Calculated properties

orthorhombic CaB₂C₆ (No. 42) | derived from r2SCAN and from AFQMC on cohesion (with the RPA's size correction) | AFQMC cohesive energy density: 0.591 eV/Å³
tetragonal Na₂HgGeSe₄ (No. 121) | derived from r2SCAN and from AFQMC on cohesion (with the RPA's size correction) | AFQMC cohesive energy density: 0.1162 eV/Å³
BaZn2O3 (Immm) | derived from r2SCAN and from AFQMC on cohesion (with the RPA's size correction) | AFQMC cohesive energy density: 0.3192 eV/Å³
chalcopyrite magnesium silicon arsenide (No. 122) | derived from r2SCAN and from AFQMC on cohesion (with the RPA's size correction) | AFQMC cohesive energy density: 0.148 eV/Å³
orthorhombic LiGe₂N₃ (No. 36) | derived from r2SCAN and from AFQMC on cohesion (with the RPA's size correction) | AFQMC cohesive energy density: 0.4081 eV/Å³
MgAl2GeN4 (Pmn21) | derived from r2SCAN and from AFQMC on cohesion (with the RPA's size correction) | AFQMC cohesive energy density: 0.472 eV/Å³
rhombohedral Ba₂Mg(BO₃)₂ (No. 166) | derived from r2SCAN and from AFQMC on cohesion (with the RPA's size correction) | AFQMC cohesive energy density: 0.494 eV/Å³
AlSiCN (Pmn21) | derived from r2SCAN and from AFQMC on cohesion (with the RPA's size correction) | AFQMC cohesive energy density: 0.5883 eV/Å³